crystal  symmetry  method  mean distance from Zn to its 6 nearest neighbours [Å]
Na4MgZnCl4Br4  No. 71  DFT-HSE06  2.604
MgZn5GeO8  No. 71  DFT-PBEsol  2.133